Compound  Case  Functional  Remark  N–N bond length [Å]  Wavenumber of the highest harmonic normal mode of the defect in a frozen host [cm⁻¹]  avg. Bader charge per atom of that N [e]
interstitial N2 in low-density a-InGaZnO4 (5.53 g/cm³)  q = 0, uncoordinated N2 molecule, no metal bonded to either N  r2SCAN  a learned potential made the glass  1.094  2396  -0.03